Calculated properties

Formula; Symmetry; Case; Functional; Remark; ΔEf [eV]
AlB5N6; Cm; neutral O interstitial, 36-atom cell, from the pure elements; SevenNet-0 (machine-learned potential); doubtful: it includes the strain energy of another functional's geometry; 0.3
SnZrGe2Si2N8; Pm, No. 6; point defect Zr_Si^× (site 2 of 2), vs. pure elements, 28 atoms/cell; GGA-PBE; -; 0.1
cadmium tin chloride CdSnCl6; -; point defect Cl_Sn^× in a sheet, vs. pure elements, 32 atoms/cell; PET-OMat-S+D3(BJ) (machine-learned potential); -; 7.2
zinc-blende GaP; F-43m; neutral Ga interstitial, 32-atom cell, Ga-rich; DFT-LDA; -; 3.6
anhydrite II (calcium sulfate); -; point defect V_S^×, vs. pure elements, 36 atoms/cell; r²SCAN; doubtful: it includes the strain energy of another functional's geometry; 13.8
Sn3SSe5; P31m, No. 157; point defect V_Sn^×, vs. pure elements, 27 atoms/cell; MACE-MPA-0+D3(BJ) (machine-learned potential); doubtful: the cell, or its vacuum, may be too small for this result; 2.8
sodium gold copper oxide Na6AuCuO4; Cmmm, No. 65; point defect V_Na^× (site 3 of 4), vs. pure elements, 48 atoms/cell; r²SCAN; doubtful: it includes the strain energy of another functional's geometry; 2.7
tantalum molybdenum telluride TaMoTe4; P-6m2, No. 187; point defect V_Te^× (next to 3 Ta), vs. pure elements, 24 atoms/cell; optB88-vdW; doubtful: it includes the strain energy of another functional's geometry; 2.3
zirconium carbosulfide MAX phase; -; point defect V_C^×, vs. pure elements, 32 atoms/cell; rev-vdW-DF2; doubtful: it includes the strain energy of another functional's geometry; 3.3
β-NaS; P63/mmc; neutral S vacancy, 32-atom cell, S-rich; r²SCAN; -; 0.9
thortveitite-type indium disilicate; -; point defect V_O^× (site 2 of 3), vs. pure elements, 33 atoms/cell; GGA-PBE; -; 5.1
sodium lanthanum nickel silicide NaLaNi4Si2; P-6m2, No. 187; point defect V_Ni^× (site 2 of 2), vs. pure elements, 32 atoms/cell; r²SCAN; -; 0.6
cadmium zinc oxide Cd2Zn5O7; R3m, No. 160; point defect V_O^× (site 6 of 7), vs. pure elements, 42 atoms/cell; MACE-MPA-0 (machine-learned potential); -; 3.8
In2CS; R3m, No. 160; point defect V_In^× (4-fold site), vs. pure elements, 28 atoms/cell; GGA-PBEsol; doubtful: it includes the strain energy of another functional's geometry; 2.8
Ti2TaNbAl12; Pmmm; neutral Ti vacancy, 32-atom cell, from the pure elements; r²SCAN; -; 3.0
niobium monoxide (NbO); Pm-3m, No. 221; point defect V_O^×, O-rich environment, 24 atoms per supercell; GGA-PBEsol; -; 6.1